First-principles data

Q: What does LAK with a full core hole on r2SCAN geometries give for the O atom (of those within 4 Å) whose 1s level changes most at an O vacancy (charge 0) in Ga-Zn-O in the amorphous phase (Ga:Zn at. ratio 1:5) (remark: such values missed their lab check; a learned potential made the glass; some sites include a lasting rearrangement of the glass)?
A: The photon energy at which the O K-edge absorption cross-section rises to 0.25 Mb (mean of 28 sites, 1 eV broadening, calibrated on the experimental ZnO peak) is 531.80 eV, the O K-edge XANES onset energy (minimum across 28 sites, 0.25 Mb cross-section criterion, 1 eV broadening, energy scale aligned with the measured ZnO peak) is 530.94 eV, the O K-edge onset (σ = 0.25 Mb, 1 eV broadening, calibrated to expt. ZnO peak, max. of 28 sites) is 532.68 eV, the SD (1σ) of the O K-edge XANES onset energy over 28 sites is 0.40 eV, the average O K-edge NEXAFS onset energy (8 sites each bonded to 1 Ga and 2 Zn, 0.25 Mb cross-section criterion, 1 eV broadening, aligned using the experimental ZnO peak) is 531.79 eV and the average O K-edge NEXAFS onset energy (6 sites each bonded to 1 Ga and 3 Zn, 0.25 Mb cross-section criterion, 1 eV broadening, aligned using the experimental ZnO peak) is 532.18 eV.

Q: What does LAK with a full core hole on r2SCAN geometries give for an O atom (neighbours Ga at 1.81 Å (which has 4 O), In at 2.11 Å (5 O), In at 2.18 Å (5 O)) in amorphous 2:3:1 indium-gallium-zinc oxide (sample 7, generated by quenching, no defect introduced, smeared by 1 eV, energy axis anchored to the peak position measured for ZnO) (remark: such values missed their lab check; a learned potential made the glass)?
A: The O K-edge absorption threshold (taken at a cross-section of 0.25 Mb) is 531.96 eV, the intensity-weighted mean energy of the O K-edge absorption (528–548 eV) is 538.52 eV, the E<sub>peak</sub> (O K-edge XAS, peak 1 of 3) is 533.6 eV, the photon energy of O K-edge absorption peak 2 of 3 is 536.4 eV and the energy position of peak 3 of 3 in the O K-edge absorption spectrum is 543.5 eV.

Task: estimate the r2SCAN with half a core hole result for an O atom (neighbours In at 2.09 Å (which has 5 O), In at 2.09 Å (5 O), Zn at 2.17 Å (5 O), In at 2.39 Å (7 O)) in amorphous In-Ga-Zn oxide (In:Ga:Zn = 3:2:1) (defect-free, quenched sample 6, 1 eV broadening, energy scale calibrated to ZnO's measured peak) (remark: such values missed their lab check; a learned potential made the glass).
Answer: O K-edge absorption threshold (taken at a cross-section of 0.25 Mb) 531.39 eV, intensity-weighted mean energy of the O K-edge absorption (528–548 eV) 538.56 eV, E<sub>peak</sub> (O K-edge XAS, peak 1 of 5) 533.1 eV, photon energy of O K-edge absorption peak 2 of 5 535.6 eV, energy position of peak 3 of 5 in the O K-edge absorption spectrum 539.7 eV and O K-edge XANES peak energy (peak 4 of 5) 541.8 eV

Task: estimate the r2SCAN with a full core hole result for an O atom (neighbours Zn at 1.92 Å (which has 4 O), In at 2.04 Å (4 O), In at 2.07 Å (5 O)) in In-Zn-O in the amorphous phase (In:Zn at. ratio 5:1) (sample 4, generated by quenching, no defect introduced, smeared by 1 eV, energy axis anchored to the peak position measured for ZnO) (remark: such values missed their lab check; a learned potential made the glass).
Answer: O K-edge absorption threshold (taken at a cross-section of 0.25 Mb) 531.46 eV, intensity-weighted mean energy of the O K-edge absorption (528–548 eV) 538.65 eV, E<sub>peak</sub> (O K-edge XAS, peak 1 of 4) 533.2 eV, photon energy of O K-edge absorption peak 2 of 4 537.9 eV, energy position of peak 3 of 4 in the O K-edge absorption spectrum 543.4 eV and O K-edge XANES peak energy (peak 4 of 4) 546.6 eV

Q: What does LAK with a full core hole on r2SCAN geometries give for an O atom (of a hydroxyl; neighbours In at 2.15 Å (which has 6 O), In at 2.16 Å (6 O); H at 0.969 Å; 0.97 Å from the defect) at interstitial H (charge +1; as a hydroxyl; nearest metals In at 2.5 Å, In at 2.6 Å, In at 2.8 Å, Ga at 2.9 Å and In at 3.0 Å) in In-Ga-O in the amorphous phase (In:Ga at. ratio 2:1) (convolved with a 1 eV broadening function, energies calibrated on the observed peak of ZnO) (remark: such values missed their lab check; a learned potential made the glass; includes a lasting rearrangement of the glass)?
A: The O K-edge absorption threshold (taken at a cross-section of 0.25 Mb) is 533.21 eV, the intensity-weighted mean energy of the O K-edge absorption (528–548 eV) is 539.19 eV, the E<sub>peak</sub> (O K-edge XAS, peak 1 of 3) is 535.9 eV, the photon energy of O K-edge absorption peak 2 of 3 is 541.2 eV and the energy position of peak 3 of 3 in the O K-edge absorption spectrum is 546.3 eV.

Q: What does r2SCAN with half a core hole give for an O atom (neighbours Ga at 1.93 Å (which has 5 O), Zn at 2.09 Å (4 O), Zn at 2.09 Å (4 O), In at 2.17 Å (6 O)) in low-density a-InGaZnO<sub>4</sub> (ρ = 4.75 g/cm³) (sample 7, generated by quenching, no defect introduced, smeared by 1 eV, energy axis anchored to the peak position measured for ZnO) (remark: such values missed their lab check; a learned potential made the glass)?
A: The O K-edge absorption threshold (taken at a cross-section of 0.25 Mb) is 531.86 eV, the intensity-weighted mean energy of the O K-edge absorption (528–548 eV) is 538.84 eV, the E<sub>peak</sub> (O K-edge XAS, peak 1 of 2) is 535.1 eV and the photon energy of O K-edge absorption peak 2 of 2 is 538.4 eV.

Q: What does LAK with a full core hole on r2SCAN geometries give for a hydroxyl's O at interstitial H (charge +1) in In-Ga-O in the amorphous phase (In:Ga at. ratio 3:1) (remark: such values missed their lab check; a learned potential made the glass; some sites aren't minima in HSE06; some sites include a lasting rearrangement of the glass)?
A: The photon energy at which the O K-edge absorption cross-section rises to 0.25 Mb (mean of 33 sites, 1 eV broadening, calibrated on the experimental ZnO peak) is 533.47 eV, the O K-edge XANES onset energy (minimum across 33 sites, 0.25 Mb cross-section criterion, 1 eV broadening, energy scale aligned with the measured ZnO peak) is 532.85 eV, the O K-edge onset (σ = 0.25 Mb, 1 eV broadening, calibrated to expt. ZnO peak, max. of 33 sites) is 534.25 eV, the SD (1σ) of the O K-edge XANES onset energy over 33 sites is 0.36 eV, the average O K-edge NEXAFS onset energy (9 sites each bonded to 2 In and 1 Ga, 0.25 Mb cross-section criterion, 1 eV broadening, aligned using the experimental ZnO peak) is 533.69 eV and the site-averaged O K-edge XANES onset energy (17 sites with 3 In nearest neighbors, 0.25 Mb cross-section criterion, 1 eV broadening, energy scale aligned with the measured ZnO peak) is 533.33 eV.

Q: What does r2SCAN with a full core hole give for the mean spectrum of 8 random O atoms in In-Ga-O in the amorphous phase (In:Ga at. ratio 1:2) (sample 6, generated by quenching, no defect introduced, smeared by 1 eV, energy axis anchored to the peak position measured for ZnO) (remark: such values missed their lab check; a learned potential made the glass)?
A: The O K-edge absorption threshold (taken at a cross-section of 0.25 Mb) is 532.42 eV, the intensity-weighted mean energy of the O K-edge absorption (528–548 eV) is 538.78 eV, the E<sub>peak</sub> (O K-edge XAS, peak 1 of 2) is 534.4 eV and the photon energy of O K-edge absorption peak 2 of 2 is 537.9 eV.

Q: What does LAK with a full core hole on r2SCAN geometries give for an O atom (neighbours In at 2.04 Å (which has 5 O), In at 2.11 Å (5 O), In at 2.14 Å (5 O); 2.62 Å from the defect) at an O vacancy (charge +2; the missing O was bonded to 4 In; nearest metals In at 2.1 Å, In at 2.4 Å, In at 2.4 Å, In at 2.7 Å and In at 3.6 Å) in amorphous In-Ga-Zn oxide (In:Ga:Zn = 10:1:1) (1 eV broadening, energy scale calibrated to ZnO's measured peak) (remark: such values missed their lab check; a learned potential made the glass)?
A: The O K-edge absorption threshold (taken at a cross-section of 0.25 Mb) is 531.01 eV, the intensity-weighted mean energy of the O K-edge absorption (528–548 eV) is 538.25 eV, the E<sub>peak</sub> (O K-edge XAS, peak 1 of 4) is 533.9 eV, the photon energy of O K-edge absorption peak 2 of 4 is 536.3 eV, the energy position of peak 3 of 4 in the O K-edge absorption spectrum is 539.3 eV and the O K-edge XANES peak energy (peak 4 of 4) is 543.1 eV.

Q: What does r2SCAN with half a core hole give for an O atom (neighbours Ga at 1.87 Å (which has 4 O), Ga at 1.96 Å (5 O), Ga at 2.00 Å (4 O), Ga at 2.25 Å (5 O); 2.92 Å from the defect) at an O vacancy (charge +2; the missing O was bonded to 3 Ga; nearest metals Ga at 2.3 Å, Ga at 2.3 Å, Ga at 2.9 Å, Ga at 3.0 Å and Zn at 3.3 Å) in amorphous Ga-Zn oxide (Ga:Zn = 5:1) (1 eV broadening, energy scale calibrated to ZnO's measured peak) (remark: such values missed their lab check; a learned potential made the glass; includes a lasting rearrangement of the glass)?
A: The O K-edge absorption threshold (taken at a cross-section of 0.25 Mb) is 532.29 eV, the intensity-weighted mean energy of the O K-edge absorption (528–548 eV) is 539.37 eV, the E<sub>peak</sub> (O K-edge XAS, peak 1 of 2) is 537.1 eV and the photon energy of O K-edge absorption peak 2 of 2 is 541.2 eV.

Task: estimate the r2SCAN with a full core hole result for an O atom (neighbours Ga at 1.86 Å (which has 4 O), Ga at 1.89 Å (4 O), Ga at 1.90 Å (4 O)) in Ga-Zn-O in the amorphous phase (Ga:Zn at. ratio 2:1) (sample 8, generated by quenching, no defect introduced, smeared by 1 eV, energy axis anchored to the peak position measured for ZnO) (remark: such values missed their lab check; a learned potential made the glass).
Answer: O K-edge absorption threshold (taken at a cross-section of 0.25 Mb) 533.15 eV, intensity-weighted mean energy of the O K-edge absorption (528–548 eV) 539.00 eV, E<sub>peak</sub> (O K-edge XAS, peak 1 of 3) 534.7 eV, photon energy of O K-edge absorption peak 2 of 3 538.2 eV and energy position of peak 3 of 3 in the O K-edge absorption spectrum 546.7 eV

Task: estimate the LAK with a full core hole on r2SCAN geometries result for an O atom (of a hydroxyl; neighbours Ga at 1.88 Å (which has 4 O), Zn at 2.15 Å (5 O), In at 2.32 Å (6 O); H at 1.023 Å; 1.02 Å from the defect) at interstitial H (charge +1; as a hydroxyl; nearest metals In at 2.5 Å, Ga at 2.6 Å, Zn at 2.6 Å, In at 2.6 Å and In at 2.7 Å) in amorphous 3:1:1 indium-gallium-zinc oxide (convolved with a 1 eV broadening function, energies calibrated on the observed peak of ZnO) (remark: such values missed their lab check; a learned potential made the glass).
Answer: O K-edge absorption threshold (taken at a cross-section of 0.25 Mb) 533.75 eV, intensity-weighted mean energy of the O K-edge absorption (528–548 eV) 539.98 eV, E<sub>peak</sub> (O K-edge XAS, peak 1 of 2) 535.9 eV and photon energy of O K-edge absorption peak 2 of 2 539.5 eV

Task: estimate the r2SCAN with half a core hole result for an O atom (neighbours In at 2.07 Å (which has 5 O), In at 2.13 Å (5 O), In at 2.17 Å (5 O), In at 2.42 Å (6 O); 3.99 Å from the defect) at an O vacancy (charge +2; the missing O was bonded to 2 In and 1 Zn; nearest metals Zn at 1.5 Å, In at 2.1 Å, Zn at 2.7 Å, In at 2.9 Å and Zn at 3.1 Å) in In-Zn-O in the amorphous phase (In:Zn at. ratio 2:1) (convolved with a 1 eV broadening function, energies calibrated on the observed peak of ZnO) (remark: such values missed their lab check; a learned potential made the glass).
Answer: O K-edge absorption threshold (taken at a cross-section of 0.25 Mb) 530.98 eV, intensity-weighted mean energy of the O K-edge absorption (528–548 eV) 538.50 eV, E<sub>peak</sub> (O K-edge XAS, peak 1 of 2) 532.4 eV and photon energy of O K-edge absorption peak 2 of 2 537.1 eV

Task: estimate the LAK with a full core hole on r2SCAN geometries result for a random O atom in amorphous 5:1:6 indium-gallium-zinc oxide (non-defective) (remark: such values missed their lab check; a learned potential made the glass).
Answer: photon energy at which the O K-edge absorption cross-section rises to 0.25 Mb (mean of 56 sites, 1 eV broadening, calibrated on the experimental ZnO peak) 531.67 eV, O K-edge XANES onset energy (minimum across 56 sites, 0.25 Mb cross-section criterion, 1 eV broadening, energy scale aligned with the measured ZnO peak) 530.74 eV, O K-edge onset (σ = 0.25 Mb, 1 eV broadening, calibrated to expt. ZnO peak, max. of 56 sites) 532.51 eV, SD (1σ) of the O K-edge XANES onset energy over 56 sites 0.39 eV, average O K-edge NEXAFS onset energy (3 sites each bonded to 2 In and 1 Zn, 0.25 Mb cross-section criterion, 1 eV broadening, aligned using the experimental ZnO peak) 531.00 eV and average O K-edge NEXAFS onset energy (11 sites each bonded to 2 In and 2 Zn, 0.25 Mb cross-section criterion, 1 eV broadening, aligned using the experimental ZnO peak) 531.48 eV

Task: estimate the r2SCAN with a full core hole result for the O atom (of those within 4 Å) whose 1s level changes most at an O vacancy (charge +2) in amorphous 3:1:2 indium-gallium-zinc oxide (remark: such values missed their lab check; a learned potential made the glass; some sites aren't minima in HSE06; some sites include a lasting rearrangement of the glass).
Answer: site-averaged O K-edge XANES onset energy (3 sites with 3 In nearest neighbors, 0.25 Mb cross-section criterion, 1 eV broadening, energy scale aligned with the measured ZnO peak) 530.73 eV, mean O K-edge absorption onset over the 3 sites bonded to 1 In, 1 Ga and 1 Zn (cross-section threshold 0.25 Mb, 1 eV broadening, calibrated to the measured ZnO peak) 531.85 eV, mean O K-edge centroid energy for 29 sites (528–548 eV window, 1 eV broadening, calibrated against the experimental ZnO peak) 538.39 eV, lowest O K-edge XAS centroid among 29 sites (528–548 eV window, 1 eV broadening, aligned to the experimental peak of ZnO) 537.82 eV, O K-edge absorption centroid (528–548 eV, 1 eV broadening, calibrated to the measured ZnO peak, maximum over 29 sites) 538.94 eV and 1-sigma spread of the intensity-weighted mean energy of the O K-edge absorption over 29 sites 0.25 eV

Q: What does r2SCAN with a full core hole give for an O atom (neighbours Zn at 1.97 Å (which has 4 O), Zn at 1.98 Å (4 O), Zn at 1.99 Å (4 O), In at 2.10 Å (5 O); 3.58 Å from the defect) at an O vacancy (charge +2; the missing O was bonded to 1 In and 2 Zn; nearest metals In at 2.1 Å, Zn at 2.3 Å, Zn at 2.4 Å, Zn at 3.1 Å and Zn at 3.1 Å) in In-Zn-O in the amorphous phase (In:Zn at. ratio 1:5) (convolved with a 1 eV broadening function, energies calibrated on the observed peak of ZnO) (remark: such values missed their lab check; a learned potential made the glass)?
A: The O K-edge absorption threshold (taken at a cross-section of 0.25 Mb) is 531.94 eV, the intensity-weighted mean energy of the O K-edge absorption (528–548 eV) is 538.68 eV, the E<sub>peak</sub> (O K-edge XAS, peak 1 of 2) is 534.1 eV and the photon energy of O K-edge absorption peak 2 of 2 is 537.8 eV.

Task: estimate the LAK with a full core hole on r2SCAN geometries result for an O atom (neighbours Ga at 1.86 Å (which has 4 O), Zn at 1.99 Å (4 O), In at 2.12 Å (6 O), Zn at 2.13 Å (4 O)) in amorphous 4:2:3 indium-gallium-zinc oxide (sample 6, generated by quenching, no defect introduced, smeared by 1 eV, energy axis anchored to the peak position measured for ZnO) (remark: such values missed their lab check; a learned potential made the glass).
Answer: O K-edge absorption threshold (taken at a cross-section of 0.25 Mb) 532.57 eV, intensity-weighted mean energy of the O K-edge absorption (528–548 eV) 538.30 eV, E<sub>peak</sub> (O K-edge XAS, peak 1 of 3) 535.9 eV, photon energy of O K-edge absorption peak 2 of 3 537.7 eV and energy position of peak 3 of 3 in the O K-edge absorption spectrum 543.2 eV

Task: estimate the r2SCAN with half a core hole result for an O atom (neighbours Ga at 1.83 Å (which has 4 O), Ga at 1.87 Å (4 O), Ga at 1.91 Å (5 O); 3.2 Å from the defect) at an O vacancy (charge +2; the missing O was bonded to 3 Ga; nearest metals Ga at 1.8 Å, Ga at 2.1 Å, Ga at 2.4 Å, Ga at 2.8 Å and Ga at 3.3 Å) in amorphous Ga<sub>2</sub>O<sub>3</sub> (convolved with a 1 eV broadening function, energies calibrated on the observed peak of ZnO) (remark: such values missed their lab check; a learned potential made the glass; the structure isn't a minimum in HSE06; includes a lasting rearrangement of the glass).
Answer: O K-edge absorption threshold (taken at a cross-section of 0.25 Mb) 533.31 eV, intensity-weighted mean energy of the O K-edge absorption (528–548 eV) 539.48 eV, E<sub>peak</sub> (O K-edge XAS, peak 1 of 2) 535.1 eV and photon energy of O K-edge absorption peak 2 of 2 536.9 eV

Q: What does r2SCAN with a full core hole give for an O atom (neighbours In at 2.09 Å (which has 5 O), In at 2.15 Å (5 O), In at 2.19 Å (5 O), In at 2.31 Å (6 O)) in amorphous In<sub>2</sub>O<sub>3</sub> (sample 7, generated by quenching, no defect introduced, smeared by 1 eV, energy axis anchored to the peak position measured for ZnO) (remark: such values missed their lab check; a learned potential made the glass)?
A: The O K-edge absorption threshold (taken at a cross-section of 0.25 Mb) is 531.34 eV, the intensity-weighted mean energy of the O K-edge absorption (528–548 eV) is 538.65 eV, the E<sub>peak</sub> (O K-edge XAS, peak 1 of 2) is 532.9 eV and the photon energy of O K-edge absorption peak 2 of 2 is 539.8 eV.

Q: What does r2SCAN with half a core hole give for an O atom (neighbours Zn at 2.00 Å (which has 4 O), In at 2.05 Å (5 O), In at 2.13 Å (6 O), Zn at 2.18 Å (5 O)) in amorphous In-Ga-Zn oxide (In:Ga:Zn = 2:1:3) (defect-free, quenched sample 6, 1 eV broadening, energy scale calibrated to ZnO's measured peak) (remark: such values missed their lab check; a learned potential made the glass)?
A: The O K-edge absorption threshold (taken at a cross-section of 0.25 Mb) is 531.78 eV, the intensity-weighted mean energy of the O K-edge absorption (528–548 eV) is 538.54 eV, the E<sub>peak</sub> (O K-edge XAS, peak 1 of 2) is 534.2 eV and the photon energy of O K-edge absorption peak 2 of 2 is 538.5 eV.

Q: What does LAK with a full core hole on r2SCAN geometries give for an O atom (neighbours Zn at 1.92 Å (which has 4 O), Zn at 1.92 Å (4 O), Zn at 2.01 Å (4 O), Zn at 2.20 Å (4 O)) in In-Zn-O in the amorphous phase (In:Zn at. ratio 1:2) (sample 3, generated by quenching, no defect introduced, smeared by 1 eV, energy axis anchored to the peak position measured for ZnO) (remark: such values missed their lab check; a learned potential made the glass)?
A: The O K-edge absorption threshold (taken at a cross-section of 0.25 Mb) is 531.75 eV, the intensity-weighted mean energy of the O K-edge absorption (528–548 eV) is 538.65 eV and the photon energy at the only peak of the oxygen K-edge X-ray absorption spectrum is 534.3 eV.

Q: What does LAK with a full core hole on r2SCAN geometries give for an O atom (neighbours Ga at 1.86 Å (which has 5 O), Zn at 1.95 Å (4 O), Zn at 1.97 Å (4 O), Zn at 2.05 Å (4 O)) in Ga-Zn-O in the amorphous phase (Ga:Zn at. ratio 1:2) (sample 6, generated by quenching, no defect introduced, smeared by 1 eV, energy axis anchored to the peak position measured for ZnO) (remark: such values missed their lab check; a learned potential made the glass)?
A: The O K-edge absorption threshold (taken at a cross-section of 0.25 Mb) is 533.00 eV, the intensity-weighted mean energy of the O K-edge absorption (528–548 eV) is 538.70 eV, the E<sub>peak</sub> (O K-edge XAS, peak 1 of 2) is 537.1 eV and the photon energy of O K-edge absorption peak 2 of 2 is 540.7 eV.

Task: estimate the r2SCAN with a full core hole result for an O atom (neighbours Ga at 1.85 Å (which has 4 O), Zn at 2.01 Å (3 O), Zn at 2.07 Å (5 O), Ga at 2.13 Å (5 O); 2.76 Å from the defect) at an O vacancy (charge 0; the missing O was bonded to 1 Ga and 3 Zn; nearest metals Zn at 1.7 Å, Zn at 1.7 Å, Zn at 1.9 Å, Ga at 2.1 Å and Ga at 3.3 Å) in amorphous 1:3:6 indium-gallium-zinc oxide (convolved with a 1 eV broadening function, energies calibrated on the observed peak of ZnO) (remark: such values missed their lab check; a learned potential made the glass).
Answer: O K-edge absorption threshold (taken at a cross-section of 0.25 Mb) 532.07 eV, intensity-weighted mean energy of the O K-edge absorption (528–548 eV) 538.65 eV, E<sub>peak</sub> (O K-edge XAS, peak 1 of 3) 534.1 eV, photon energy of O K-edge absorption peak 2 of 3 539.9 eV and energy position of peak 3 of 3 in the O K-edge absorption spectrum 546.4 eV

Task: estimate the r2SCAN with a full core hole result for an O atom (neighbours Zn at 1.90 Å (which has 4 O), In at 2.10 Å (5 O), In at 2.12 Å (6 O)) in amorphous In-Zn oxide (In:Zn = 1:3) (defect-free, quenched sample 5, 1 eV broadening, energy scale calibrated to ZnO's measured peak) (remark: such values missed their lab check; a learned potential made the glass).
Answer: O K-edge absorption threshold (taken at a cross-section of 0.25 Mb) 531.45 eV, intensity-weighted mean energy of the O K-edge absorption (528–548 eV) 538.52 eV, E<sub>peak</sub> (O K-edge XAS, peak 1 of 3) 533.9 eV, photon energy of O K-edge absorption peak 2 of 3 538.8 eV and energy position of peak 3 of 3 in the O K-edge absorption spectrum 545.0 eV

Task: estimate the r2SCAN with half a core hole result for an O atom (neighbours Ga at 1.84 Å (which has 5 O), Ga at 2.09 Å (6 O), In at 2.20 Å (5 O), Ga at 2.25 Å (4 O); 2.43 Å from the defect) at an O vacancy (charge 0; the missing O was bonded to 3 Ga; nearest metals Ga at 1.5 Å, Ga at 1.7 Å, Ga at 2.3 Å, Ga at 3.1 Å and Zn at 3.1 Å) in amorphous 1:4:1 indium-gallium-zinc oxide (convolved with a 1 eV broadening function, energies calibrated on the observed peak of ZnO) (remark: such values missed their lab check; a learned potential made the glass).
Answer: O K-edge absorption threshold (taken at a cross-section of 0.25 Mb) 531.63 eV, intensity-weighted mean energy of the O K-edge absorption (528–548 eV) 538.96 eV, E<sub>peak</sub> (O K-edge XAS, peak 1 of 3) 533.6 eV, photon energy of O K-edge absorption peak 2 of 3 535.3 eV and energy position of peak 3 of 3 in the O K-edge absorption spectrum 539.9 eV

Q: What does LAK with a full core hole on r2SCAN geometries give for an O atom (of a hydroxyl; neighbours Ga at 1.89 Å (which has 4 O), Zn at 2.17 Å (5 O), In at 2.19 Å (5 O); H at 1.012 Å; 1.01 Å from the defect) at interstitial H (charge +1; as a hydroxyl; nearest metals Ga at 2.5 Å, In at 2.6 Å, In at 2.6 Å, Zn at 2.8 Å and In at 2.9 Å) in amorphous In-Ga-Zn oxide (In:Ga:Zn = 2:1:1) (1 eV broadening, energy scale calibrated to ZnO's measured peak) (remark: such values missed their lab check; a learned potential made the glass)?
A: The O K-edge absorption threshold (taken at a cross-section of 0.25 Mb) is 533.84 eV, the intensity-weighted mean energy of the O K-edge absorption (528–548 eV) is 539.95 eV, the E<sub>peak</sub> (O K-edge XAS, peak 1 of 2) is 535.7 eV and the photon energy of O K-edge absorption peak 2 of 2 is 539.6 eV.

Task: estimate the LAK with a full core hole on r2SCAN geometries result for an O atom (neighbours Zn at 1.98 Å (which has 4 O), In at 2.15 Å (5 O), In at 2.16 Å (5 O), Zn at 2.20 Å (5 O)) in amorphous In-Zn oxide (In:Zn = 1:1) (defect-free, quenched sample 6, 1 eV broadening, energy scale calibrated to ZnO's measured peak) (remark: such values missed their lab check; a learned potential made the glass).
Answer: O K-edge absorption threshold (taken at a cross-section of 0.25 Mb) 531.14 eV, intensity-weighted mean energy of the O K-edge absorption (528–548 eV) 538.28 eV, E<sub>peak</sub> (O K-edge XAS, peak 1 of 2) 534.6 eV and photon energy of O K-edge absorption peak 2 of 2 537.1 eV

Q: What does r2SCAN with half a core hole give for an O atom (neighbours Ga at 1.85 Å (which has 3 O), Ga at 1.88 Å (4 O), Zn at 1.92 Å (3 O); 2.8 Å from the defect) at an O vacancy (charge 0; the missing O was bonded to 2 Ga and 2 Zn; nearest metals Zn at 1.7 Å, Ga at 1.8 Å, Ga at 1.8 Å, Zn at 2.6 Å and Zn at 3.1 Å) in Ga-Zn-O in the amorphous phase (Ga:Zn at. ratio 1:1) (convolved with a 1 eV broadening function, energies calibrated on the observed peak of ZnO) (remark: such values missed their lab check; a learned potential made the glass)?
A: The O K-edge absorption threshold (taken at a cross-section of 0.25 Mb) is 532.29 eV, the intensity-weighted mean energy of the O K-edge absorption (528–548 eV) is 539.15 eV, the E<sub>peak</sub> (O K-edge XAS, peak 1 of 4) is 535.0 eV, the photon energy of O K-edge absorption peak 2 of 4 is 537.3 eV, the energy position of peak 3 of 4 in the O K-edge absorption spectrum is 541.4 eV and the O K-edge XANES peak energy (peak 4 of 4) is 545.8 eV.